First-principles data

Formula  Symmetry  Case  Theory  Remark  Result
gas-phase dissociative ionization e⁻ + MoCp2(NH2) → MoCp2⁺ + NH2 + 2 e⁻  -  -  r2SCAN-D4//ωB97X-D3(BJ)  not checked against measurements  0 K thermochemical threshold energy 8.14 eV
α-Al2O3  -  Ge_Al defect, charge 0, spin 1/2, about C3 symmetry, nucleus: O with 3 Al at 1.85 to 1.97 Å and 1 Ge at 2.12 Å, 2.12 Å from the atom with the most spin, mean of 3 alike  HSE06  this charge is never the stable one  Fermi contact hyperfine coupling a_iso of ¹⁷O -54.0 MHz; anisotropic part b of the ¹⁷O hyperfine interaction (A∥ = a_iso + 2b) -10.1 MHz; ¹⁷O quadrupolar coupling constant CQ 2.35 MHz; EFG asymmetry parameter η 0.50; ∫(ρ↑ − ρ↓) dV over the atom's Voronoi cell 0.061 electrons; s-orbital spin population in the atom's PAW sphere 0.006 electrons
am-InGaZnO4  -  O atom (bonded to 1 In, 1 Ga and 1 Zn; 2.78 Å from the defect) at interstitial H (charge +1; as a hydroxyl; nearest metals Zn at 2.5 Å, Zn at 2.5 Å, In at 2.6 Å, Zn at 2.7 Å and Ga at 3.1 Å)  r2SCAN  not checked against measurements; a learned potential made the glass; includes a lasting rearrangement of the glass; without the cell's charged background, about 0.2 eV higher per unit of positive charge; with the core hole its sign may differ  initial-state chemical shift of the O 1s binding energy from its mean in the defect-free film -0.02 eV; initial-state oxygen 1s core-electron binding energy minus that of the same atom without the defect -0.01 eV
amorphous HfO2 with 6.7 OH per 100 Å² of surface  -  MoO2Cl2 adsorbed on a full inhibitor layer of trimethoxy(propyl)silane (bound by Si(nPr)(OMe)3 + H* → SiC5H13O2* + CH4O; 2.5 per nm²), less one molecule per cell,, 1.19 nm² of surface per supercell  optB88-vdW//r2SCAN+rVV10  not checked against measurements; includes a rearrangement of the surface; one patch of a glass that a learned potential made  molecular adsorption energy (negative if bound) -1.56 eV
H-covered Si(001)-2×1  -  reaction SnCl2(g) + H* → SnHCl2* (insertion in a surface bond) at a surface Ge atom next to Si, 2.36 nm² cell  transition-state theory on HSE06-D3(BJ)//r2SCAN+rVV10 with a ωB97M-V cluster correction  not checked against measurements  base-10 logarithm of the forward reaction rate (s⁻¹ per vacant site) for the gaseous reactant at 1 Torr and 400 °C -5.3; base-10 logarithm of the forward reaction rate (s⁻¹ per vacant site) for the gaseous reactant at 1 Torr and 600 °C -3.7; base-10 logarithm of the forward reaction rate (s⁻¹ per vacant site) for the gaseous reactant at 1 Torr and 800 °C -2.6; base-10 logarithm of the forward reaction rate (s⁻¹ per vacant site) for the gaseous reactant at 1 Torr and 1000 °C -1.9; log10(kf/s⁻¹) at 400 °C starting from the adsorbed pre-reaction complex 1.1; log10(kf/s⁻¹) at 600 °C starting from the adsorbed pre-reaction complex 3.8
a stack of α-In2Se3 (fourfold side down), α-In2Se3 (fourfold side up) and α-In2Se3 (fourfold side down) (bottom to top) in AbBcA CaBbC AbBcA stacking  -  sites lettered from the bottom, anions in capitals  rev-vdW-DF2 with spin-orbit coupling  not checked against measurements  theoretical band gap Eg 0.31 eV
Br2La2P  P-3m1  crystal structure from r2SCAN  PBEsol + Boltzmann transport with a constant mean free path  the same calculation in r2SCAN missed its lab check; without dispersion, so weakly bound layers or chains may lie too far apart; so anisotropic that a polycrystal's value can lie far from the mean; numerically unsure, as it hardly conducts in one direction  single-band carrier concentration at 295 K from the absolute value of the mean RH 1.04 ×10²² cm⁻³
gas-phase dissociative electron attachment e⁻ + Te(vinyl)Cl → TeCl⁻ + C2H3  -  -  r2SCAN-D4//ωB97X-D3(BJ)  not checked against measurements  0 K thermochemical threshold energy 0.21 eV
free-standing α-PbO2-type (Pbcn) TiO2(001) slab with 6 cation layers  -  indexing cell: 4.5 × 5.5 × 4.9 Å, adsorbates: none  one-shot HSE06 on r2SCAN+rVV10 orbitals and geometries  not checked against measurements; one-shot gaps come out too wide in this compound; the k-mesh can miss a band edge  mean electron affinity of the two faces 3.45 eV; theoretical band gap Eg (counting any surface states) 4.52 eV
intermediate of the gas-phase ligand exchange Ru(dmpd)2 + AlH3 → RuH(dmpd) + AlH2(dmpd)  -  singlet, with both the old and the new bonds; dmpd: 2,4-dimethylpentadienyl  ωB97M-V//ωB97X-D3(BJ)  not checked against measurements  enthalpy relative to the separated reactants at 298 K -94.2 kJ mol⁻¹
2H-MoS2 (P63/mmc) with 12.5% of the Mo atoms replaced by Re (2.3×10²¹ cm⁻³)  -  bulk layered structure, periodically repeated neutral impurities, r2SCAN+rVV10 lattice of the pure host, spin-orbit coupling not included  LAK on r2SCAN+rVV10 geometries  not checked against measurements  mean energy of the majority-spin Re d level in the conduction band (above the valence band edge) 1.12 eV; bottom of the majority-spin Re d level in the conduction band (above the valence band edge) 0.560 eV; top of the majority-spin Re d level in the conduction band (above the valence band edge) 1.31 eV; filling of the majority-spin Re d level in the conduction band 42 %; share on Re of the majority-spin Re d level in the conduction band 33 %
amorphous SiO2 slab with an areal density of 4.1 OH per nm²  -  etch step (*O)3Si(OH) + HF(g) → (*O)2SiF(OH) + *OH (HF breaking the Si-O back bond, with a neighbouring group of the surface as the proton's relay), site with one Si atom initially bonded to four O atoms (1.60, 1.63, 1.64, 1.64 Å), 1.45 nm² surface cell  HSE06-D3(BJ)//r2SCAN+rVV10  r2SCAN+rVV10 missed its lab check on barriers; a higher saddle may lie on the way; a lower path may exist; one patch of a glass that a learned potential made; one site of one small amorphous model; the saddle covers only a later part of the step; the surface is metastable, as it has a lower form  barrier height measured from the adsorbed state 2.49 eV; ETS relative to the separated reactants 1.92 eV
an isolated pair of neutral Sn and I atoms  -  lowest electronic state found, the interaction energy over the bare nuclei's repulsion  scalar-relativistic r2SCAN  not checked against measurements  screening function at an interatomic distance of 0.35 Å 0.0883; screening function at an interatomic distance of 0.4 Å 0.0706; screening function at an interatomic distance of 0.45 Å 0.0576; screening function at an interatomic distance of 0.5 Å 0.0474; screening function at an interatomic distance of 0.6 Å 0.0322; screening function at an interatomic distance of 0.7 Å 0.0221
H interstitial in amorphous Ga-Zn-O (Ga:Zn = 2:1)  -  sample #8, 168 atoms  HSE06 (relaxed in HSE06) + transition-state theory with r2SCAN prefactors  a learned potential made the glass; the activation energy is too high, to judge by measurements  activation energy of the defect's diffusivity at charge +1, 100 to 400 °C 1.19 eV; log10 of the diffusion pre-exponential factor D0 in cm²/s, charge state +1, 100 to 400 °C -1.7
gaseous SH(NEt2)⁺  -  doublet, cation of: (diethylamido)hydridosulfur  ωB97X-D3(BJ)  -  centre-to-ligand S–H distance 1.347 Å; S–N distance 1.632 Å; ∠H–S–N 96 °
normal spinel Al2MgO4  -  Na_Al defect  r2SCAN  -  no. of unpaired e⁻ (charge -1) 1; no. of unpaired e⁻ (charge -2) 0.0
amorphous Si3N4 with 4.3 NH2 and 4.3 NH per nm², carrying the product of N-H* + Mo(NtBu)2(NMe2)2 → N-Mo(NtBu)2(NMe2)* + HNMe2  -  reaction Mo(NtBu)2(NMe2)* + H2 → MoH(NtBu)2* + HNMe2, 2.33 nm² periodic slab, gas held at 10 Pa  transition-state theory on HSE06-D3(BJ)//r2SCAN+rVV10  not checked against measurements; its edge-sharing tetrahedra may be unusually reactive; one patch of a glass that a learned potential made; the reference surface relaxed to a lower form; the slab has a lower form  base-10 logarithm of the reverse rate coefficient in s⁻¹ at 250 °C 4.1; log10 of the reaction probability at 250 °C -15.7
Sn single atom + V_Se(top) in free-standing 1T-PtSe2 monolayer  -  -  HSE06+rVV10 on r2SCAN+rVV10 geometries  the same calculation in r2SCAN+rVV10 missed its lab check; may not be converged  −ΔE_ads at the most stable site, relative to the free atom 4.21 eV; energy at the top of the pass-through barrier, relative to the atom far from the sheet -2.37 eV; ΔE at the most stable site, relative to an adatom on the defect-free sheet -2.61 eV; transition-state energy for passing through the sheet, relative to an adatom on the pristine sheet -0.77 eV
Cl-modified Cu(111) (4.6 Cl nm⁻² added to the bare surface)  -  recoil ejection of CuCl from the surface, kick along the outward normal to the group CuCl as a whole with ligands that it shared with its neighbours, which has 9 Cu-Cu and 2 Cl-Cu bonds to the surface and whose Cu lies 1.82 Å below the highest atom, 0.66 nm² cell at 0 K, one trajectory after a recoil of 5.135 eV  r2SCAN molecular dynamics  -  largest slab-atom displacement at the moment the ejected CuCl comes clear 0.19 Å
4H-SiC(11-20) slab with H atoms on the remaining surface sites  -  band of the antisymmetric deformation of SiH3 bonded to C (the higher in wavenumber of 2 such; one mode per cell) at the reacting site after the step SiH4(g) → SiH3* + H* (at two bonded surface atoms (bare Si and bare C)), computational cell 1.1 nm² in area  r2SCAN+rVV10  not checked against measurements; the product may have lower forms  surface-normal component of the infrared intensity per cell 0.7 km/mol
gaseous tetramethoxotitanium (Ti(OMe)4)  -  Ti atom (bonded to 4 O), in the isolated-molecule limit  r2SCAN ΔSCF on r2SCAN+rVV10 geometries  its calibration, in a metal, may not carry over; less sure for a transition metal in a compound  Ti 2p3/2 binding energy (referenced to the vacuum level, calibrated to one measured line) 462.65 eV
SiMe3(NMe2) adsorbed on bare α-MoO3(010)  -  0.77 intact molecules per nm²  r2SCAN+rVV10  not checked against measurements; the gap nearly closes, so it's sensitive to the cell and method; at best metastable, as a reacted form is lower in r2SCAN+rVV10  ΔE_ads (negative means binding) -0.74 eV
asymmetric Σ3 [1-10] tilt boundary of a (11 11 -4)/(1 1 16) bicrystal of bcc Mo  -  -  r2SCAN  -  shortest Mo-Mo contact 2.46 Å
the gas-phase reaction Al(CH3)2Cp → Al(CH3)2 + Cp  -  -  CCSD(T)//PBE0-D3(BJ)  not checked against measurements  ΔrH(298 K) 334.1 kJ mol⁻¹
e + NbF5(NH3) → NH3 + NbF5+ + 2e (dissociative ionization, gas phase)  -  -  ωB97M-V//ωB97X-D3(BJ)  not checked against measurements  0 K thermochemical threshold energy 14.41 eV
the reaction Ir(CO)3* → Ir(CO)2* + CO* on Ir(111)  -  -  rev-vdW-DF2  -  transition-state Ir–C bond length for the bond being broken 2.45 Å; magnitude of the TS imaginary frequency with the slab atoms held fixed 138 cm^-1; net Bader charge on the adsorbate in the activated complex -0.02 e; zero-point energy correction to the forward activation energy -0.01 eV
gas-phase reaction Hf(NH2)(OMe)3 → Hf(NH2)(OMe)2 + OMe  -  -  ωB97M(2)//PBE0-D3(BJ)  not checked against measurements  bond dissociation enthalpy (BDE) at 298 K 486.4 kJ mol⁻¹
AlRu  Pm-3m  free-standing [100] nanowire (d = 1.17 nm), wire stoichiometry Al12Ru12, 24 atoms in the 1D unit cell, temperature 300 K, axial current flow  RPBE on rescaled r2SCAN geometries  not checked against measurements; functionals differ widely on its moments  Sharvin conductance 14.1 G₀; ballistic conductance per unit area 1.00 ×10¹⁵ S/m²; (G_bal/A)/(G_bal/A)_bulk 0.807; conductivity normalised by its bulk value at the same constant τ 0.552; G↑/(G↑ + G↓) in the ballistic limit (↑ = majority spin) 54 %
Ge  -  C_i defect, net spin moment: 0 μB for charge 0, 1 μB for charge -1  DD-r2SCAN + one-dimensional multiphonon theory with HSE06 coupling  the spin is unsure; a lower electronic state was found; the carrier changes its orbital on the way; one vibration describes it poorly; other routes probably dominate; such values missed their lab check badly, and real capture can be far faster  direct NMP hole capture cross section, 300 K, charge state -1 1.2e-16 cm²
gas-phase abstraction Ir(acac)(CO)2 + NH2 → Ir(CH3C(O)CHC(CH2)O)(CO)2 + NH3  -  acac: acetylacetonate  transition-state theory with Eckart tunneling on r2SCAN-D4//ωB97X-D3(BJ)  not checked against measurements  log10 rate constant (cm3 molecule-1 s-1, 100 °C, high-P limit) -13.3; log10 rate constant (cm3 molecule-1 s-1, 200 °C, high-P limit) -13.3; log10 rate constant (cm3 molecule-1 s-1, 300 °C, high-P limit) -13.2; log10 rate constant (cm3 molecule-1 s-1, 400 °C, high-P limit) -13.1
Cl on the Al site at the (112)[1-10] symmetric tilt grain boundary in θ-CuAl2  -  0.83 nm² per solute atom  PBEsol  not checked against measurements; the solute relaxes over 1 Å off that site  impurity segregation energy at the most favourable site with respect to a substitutional lattice site in bulk CuAl2 (negative = exothermic) -0.90 eV
gas-phase dissociative electron attachment e⁻ + AlMe2(Me-amd) → AlMe2 + Me-amd⁻  -  Me-amd: N,N'-dimethylacetamidinato  ωB97M-V//ωB97X-D3(BJ)  not checked against measurements  0 K thermochemical threshold energy 3.52 eV